First-principles data

formula; space group; case; functional; ballistic-limit conductance per cross-sectional area, current crossing the (111) plane [×10¹⁵ S/m²]
ScOsB2; Pnma; r2SCAN structure, axes b < a < c; DFT-HSE06; 0.199